{"compound": "bare Ir(111)", "system": "surface Ir atom (bonded to H and 9 Ir, and to Si of the adsorbate; 0.2 Å above the adsorbate-free surface's top heavy atom) beside reacted SiH2I2 (split into SiH (on Ir), H (on Ir) and 2 × I (on Ir)), coverage 0.98 per nm²", "method": "r2SCAN ΔSCF on r2SCAN+rVV10 geometries", "remark": "its lab check passed, but had no case like this; other products may be lower", "binding energy of the Ir 4f7/2 photoemission line (zero at the Fermi level, calibrated using one measured line) [eV]": 60.76, "Ir 4f7/2 chemical shift referenced to the substrate's own Ir 4f7/2 line [eV]": -0.05, "initial-state Ir 4f7/2 chemical shift referenced to the substrate signal [eV]": -0.30, "Ir 4f7/2 XPS shift due to final-state effects, measured from the substrate's own peak [eV]": 0.25}